Simulation summary

Compound & System & Functional & Remark & Result \\
\hline
Cl substituting for W at the coincidence interface of tetragonal WSi2(110) with N-terminated TiN(111) & substituting on the most compressed W site, one solute atom per 0.71 nm², matched at 4:9 surface cells, rotated by 0.2°, TiN strained by 1.2% and 0.4% & r2SCAN & not checked against measurements; an idealized interface, with no sites tried inside the TiN; the solute relaxes over 1 Å off that site & segregation energy from substitutional solution in the WSi$_{2}$ bulk (negative when the solute is bound) -4.91 eV \\
amorphous In-Ga oxide (In:Ga = 1:2) & H atom (neighbours Ga at 1.81 Å (which has 4 O), In at 1.87 Å (5 O); nearest O at 2.43 and 2.44 Å) at interstitial H (charge -1; as H on metal; nearest metals Ga at 1.8 Å, In at 1.9 Å, In at 2.7 Å, Ga at 2.9 Å and Ga at 3.4 Å) & LAK on r2SCAN geometries & such values missed their lab check, which had only other elements; a learned potential made the glass; usually not the lowest form at this charge & C_Q(²H) 0.074 MHz; EFG asymmetry parameter η 0.05 \\
an O vacancy holding one H in amorphous In-Ga oxide (In:Ga = 2:1) & charge +1, with H bonded to In at 1.99 Å, In at 2.11 Å, In at 2.31 Å, and 2.57 Å from the nearest O & r2SCAN & a learned potential made the glass; this method's wavenumbers just missed their lab check & highest hydrogen mode frequency, harmonic 1050 1/cm; Q$_{B}$(H) -0.48 e \\
Si(100)-(2×1) surface with every surface dimer terminated by one F per atom & etch step (*Ge)SiF3 + *Ge-F → *Ge + *Ge + SiF4(g) (SiF4 leaving, with a neighbour's F; once the site has reacted with 2 F2; Ge in place of three of the site's Si neighbours), 1.18 nm² surface cell & HSE06-D3(BJ)//r2SCAN+rVV10 & r2SCAN+rVV10 missed its lab check on desorption & energy of reaction with the products at infinite separation -0.20 eV; product desorption energy 0.38 eV \\
gallium zinc oxide (amorphous, 5 Ga per 1 Zn) & O atom (bonded to 2 Ga and 1 Zn; 2.36 Å from the defect) at an O vacancy (charge +2; the missing O was bonded to 3 Ga and 1 Zn; nearest metals Ga at 1.9 Å, Zn at 2.4 Å, Ga at 2.4 Å, Ga at 2.5 Å and Ga at 3.2 Å) & LAK on r2SCAN geometries & such values missed their lab check; a learned potential made the glass & ¹⁷O quadrupole coupling C_Q (eQV_zz/h) 4.74 MHz \\
zinc-blende GeSi & substitutional rhodium impurity at the germanium site (Rh$_\text{Ge}$) & HSE06 & less sure for a partly filled d or f shell; not converged with the cell's size & E(+/0) - E$_{VBM}$ 0.32 eV; E$_{CBM}$ - E(+/0) 0.78 eV; E(0/−) - E$_{VBM}$ 0.70 eV; E$_{CBM}$ - E(0/−) 0.40 eV \\
otherwise H-covered Si(001)-2×1, with one C atom just under the site & reaction Si2H6(g) → SiH3* + SiH3* (dissociative adsorption) at the two atoms of one dimer (bare Si and bare Si), 2.36 nm² cell & transition-state theory on RPBE//r2SCAN+rVV10 & r2SCAN+rVV10 missed its lab check on barriers; a lower path may exist & log₁₀ of the rate of crossing the barrier from the gas, per free site, in s⁻¹, at p = 1 Torr and T = 400 °C -3.3; log₁₀ of the rate of crossing the barrier from the gas, per free site, in s⁻¹, at p = 1 Torr and T = 600 °C -2.1; log₁₀ of the rate of crossing the barrier from the gas, per free site, in s⁻¹, at p = 1 Torr and T = 800 °C -1.2; log₁₀ of the rate of crossing the barrier from the gas, per free site, in s⁻¹, at p = 1 Torr and T = 1000 °C -0.6 \\
gaseous TaF5(SMe2) & name: (dimethyl sulfide)pentafluorotantalum & binary-encounter-Bethe (BEB) theory on Hartree-Fock orbitals with an ωB97M-V threshold & not checked against measurements; Hartree-Fock's electronic state may differ from DFT's & Maxwellian electron-impact ionization rate coefficient at T$_{e}$ = 2 eV 1.2e-16 m³/s; Maxwellian electron-impact ionization rate coefficient at T$_{e}$ = 3 eV 1.2e-15 m³/s; Maxwellian electron-impact ionization rate coefficient at T$_{e}$ = 5 eV 1.1e-14 m³/s; Maxwellian electron-impact ionization rate coefficient at T$_{e}$ = 10 eV 7.4e-14 m³/s \\
wurtzite Al0.67Sc0.33N with Y on 16.7% of the cation sites & (0001) film at -2% biaxial strain, one quasi-random Al24Sc16Y8N48 cell, single domain & r2SCAN & not checked against measurements & 33 component of the piezoelectric stress tensor e 2.20 C/m2; 31 component of the piezoelectric stress tensor e -0.79 C/m2; 15 component of the piezoelectric stress tensor e -0.39 C/m2; e31,f piezoelectric coefficient of a substrate-clamped film -2.22 C/m2 \\
a bilayer of α-In2Se3 (fourfold side down) midway between AbBcA BcCaB and AbBcA CaAbC stacking & sites lettered from the bottom, anions in capitals & rev-vdW-DF2 in Quantum ESPRESSO on VASP's geometries & not checked against measurements; rough, as the gap is nearly or fully closed; a layer's own planes slip at some shifts, so it may keep its form only by symmetry; sensitive to the choice of valence shells & energy relative to AbBcA BcCaB stacking 25.61 meV per unit cell \\
amorphous-state AlOF & reaction Al(Me2amd)2* + F* → Al vacancy + AlF(Me2amd)2(g) (Me2amd = N,N'-dimethylacetamidinate) at a top Al atom (originally bonded to 4 F and 2 O), reconstructed surface, 1.39 nm² cell & RPBE//r2SCAN+rVV10 & not checked against measurements; a state may be metastable; one site of one small amorphous model & desorption energy (E$_{des}$) of the etch product 0.13 eV \\
α-cristobalite SiO2(101) with 4.9 single silanols per nm² & band of the bend of OH bonded to Si (the lower in wavenumber of 2 such; one mode per cell) at the reacting site after the step O-H* + SiH3(NiPr2) → O-SiH3* + HNiPr2, 1.6 nm² cell & rev-vdW-DF2 & not checked against measurements; the product may have lower forms; less sure, as it couples to atoms that were held & infrared intensity per cell for polarization perpendicular to the surface 19 km/mol \\
amorphous HfO$_{2}$ on single-layer WS$_{2}$ & model's 31 S atoms bonded to three W in the monolayer WS2 in a stack & PBEsol on HSE06+D3(BJ) geometries & atoms' shifts narrowly missed their lab check; one small model of the interface & mean initial-state S 2p binding-energy shift (relative to the mean line inside the monolayer WS2) 0.00 eV; lowest initial-state S 2p binding-energy shift (relative to the mean line inside the monolayer WS2) -0.11 eV; highest initial-state S 2p binding-energy shift (relative to the mean line inside the monolayer WS2) 0.15 eV \\
monoclinic HfO$_{2}$ & interstitial molybdenum atom (Mo$_\text{i}$), spin state with total moment 1 μB for defect charge +3 and 2 μB for defect charge +2, metastable form of the defect at charge +3 & HSE06 & - & E(3+/2+) - E$_{VBM}$ 2.59 eV; E$_{CBM}$ - E(3+/2+) 3.12 eV \\
ligand exchange between [WO$_{3}$(OH)]⁻ and H$_{2}$O$_{2}$ yielding [WO$_{2}$(O$_{2}$)(OH)]⁻ and H$_{2}$O in aqueous solution & ligand, in any protonation state: peroxide & ωB97M-V/C-PCM//B3LYP-D4 with no outer waters & not checked against measurements, and ωB97M-V/SMD's mean absolute error on binding constants is 8.1 log units & decimal logarithm of the equilibrium constant K at 25 °C 6.1 \\
amorphous In-Ga-Zn-O (In:Ga:Zn = 1:1:2) & O atom (bonded to 1 Ga and 2 Zn; to 1 In, 1 Ga and 2 Zn without the defect; 2.75 Å from the defect) at interstitial H (charge -1; as H on metal; nearest metals Zn at 1.7 Å, In at 1.9 Å, Zn at 2.7 Å, Ga at 2.9 Å and Zn at 3.4 Å) & HSE06 on r2SCAN geometries & such values missed their lab check; a learned potential made the glass; usually not the lowest form at this charge; includes a lasting rearrangement of the glass & ¹⁷O quadrupole coupling C_Q (eQV_zz/h) -3.01 MHz \\